Computed values

Crystal; Symmetry; System; Functional; Result
PbGe₃Se₄; No. 8; under biaxial strain of +1% in the (010) plane; PBEsol; "lattice parameter along the a axis 11.62 Å; unit-cell edge length b 8.020 Å; unit-cell parameter c 4.116 Å; calculated density 6.416 g cm⁻³; avg. NN distance rNN 2.693 Å; shortest Se nearest-neighbour distance 2.632 Å"
TiW2MoS8; P3m1; +3% uniaxial strain along [11-20]; optB88-vdW; "density of states within about 0.4 eV of the Fermi energy 0.140 states/eV per atom; energy difference ΔE with respect to the unstrained lattice 9.134 meV per atom; applied uniaxial stress (σ > 0 for tension) 5.252 GPa"
Hf₄WC₅; No. 166; under biaxial strain of +1% in the (0001) plane; PBEsol; atomic volume 11.9 Å3/atom
Ga₂PBi; No. 160; -; PBE; "lattice parameter along the a axis 4.210 Å; unit-cell parameter c 20.99 Å; calculated density 5.867 g cm⁻³; avg. NN distance rNN 2.491 Å; shortest Ga nearest-neighbour distance 2.377 Å; maximum first-shell Ga–neighbour separation r_max 2.798 Å"